First-principles data

At the DFT-LDA level, Sc4Ru7Ge6 (Im-3m) shows a density of 8.60 g/cm³, a ΔE vs. competing phases of 20 meV atom⁻¹ and a total density of states (TDOS) at EF of 0.65 per eV per atom.
According to r2SCAN meta-GGA, CaNiSi3 (I4mm) has a density of 3.82 g/cm³, a ΔE vs. competing phases of 13 meV atom⁻¹, an energy of cohesion of 4.64 eV/atom and a total density of states (TDOS) at EF of 0.27 per eV per atom.
In the lab, ZrFe2 (Fd-3m) shows a density of 7.7 g/cm³. At the r2SCAN meta-GGA level, C15 ZrFe2 (Fd-3m) shows a density of 7.53 g/cm³, an energy of cohesion of 5.21 eV/atom and a total density of states (TDOS) at EF of 0.603 per eV per atom.
At the r2SCAN+rVV10 level, Cd4ZnTe5 (R3m) shows a density of 5.75 g/cm³, a ΔE vs. competing phases of 14 meV atom⁻¹ and an energy of cohesion of 2.46 eV/atom.